Formula, Symmetry, System, Method, Remark, Result
MgNi8Y3, "Cm, #8", "neutral Ni monovacancy (V(Ni)) (site 2 of 4), 36-site supercell, all Δμ = 0 relative to the elemental phases", BEEF-vdW, doubtful: it includes the strain energy of another functional's geometry, formation energy E_f 1.89 eV
AlIr2Mn2Ti2Zn, "P-4m2, #115", "neutral Ti monovacancy (V(Ti)) (site 2 of 2), supercell of 32 atoms", PBEsol+DMFT, -, largest long-lived d-shell local moment in the paramagnetic state 3.469 Bohr magnetons; max. instantaneous d moment 3.629 Bohr magnetons
Ag2Co3Cu3, "Cm, #8", "neutral Co monovacancy (V(Co)) (next to 2 Ag, 4 Co and 6 Cu), supercell of 24 atoms", HSE06 hybrid DFT, -, density of states within about 0.4 eV of the Fermi energy 0.266 states/eV per atom
Cs2UO4, I4/mmm, "(100) surface, 10.9 Å film", HSE06 hybrid DFT, -, CBM depth below vacuum 1.25 eV
ordered In0.875Ga0.125Se, -, "neutral Se monovacancy (V(Se)) (site 1 of 4) in a sheet, supercell of 32 atoms", HISS, doubtful, valence band maximum below the vacuum level 5.85 eV
O11SrTa4, "P6_322, #182", -, TPSSh, -, calculated widest gap in the density of states around E_F 4.559 eV; calculated energy separation between the highest filled and lowest empty states 4.559 eV
ordered Sn0.125Ge0.875Se0.125Te0.875, "P1, #1", -, TASK, -, calculated widest gap in the density of states around E_F 0.260 eV; calculated energy separation between the highest filled and lowest empty states 0.260 eV
Bi2GaMg, "P4/mmm, #123", -, LAK, doubtful, density of states within about 0.4 eV of the Fermi energy 0.438 states/eV per atom
HfRhNi2, P4/mmm, "Mn substituting for Rh, 1 in 8", PBEsol+DMFT, -, largest long-lived d-shell local moment in the paramagnetic state 3.445 Bohr magnetons; max. instantaneous d moment 3.622 Bohr magnetons
Cu4Ga6Y, "P-6m2, #187", "Si atom occupying a Ga lattice site (Si(Ga)) (12-fold site), 16.7% Si-doped", r2SCAN meta-GGA, -, density of states within about 0.4 eV of the Fermi energy 0.280 states/eV per atom
Ag2ZnIn2S5, Cm, -, DFT (PBEsol), doubtful: the gap is so narrow that the bands may be crossed or inverted, calculated band gap 0.11 eV
Sc6Ag5AuAl6, P3, -, r2SCAN+D3(BJ)-ATM, -, density of states within about 0.4 eV of the Fermi energy 0.408 states/eV per atom; mixing energy relative to ScAuAl and ScAgAl in the P-62c structure -3.499 meV per atom